With ωB97M-V/SMD//B3LYP-D4, we obtain for the intermediate in the aqueous cleavage of the B-O bond of B(OH)2-OSi(OH)3 (a cluster model of borosilicate glass) by H3PO4 (no further explicit waters, etchant at 1 mol/L, associative path; at this point: adduct) a WBI of the B–O bond to the leaving group of 0.48, an IAO atomic charge at the B centre of 0.92 e and an IAO charge on the leaving O of -0.74 e.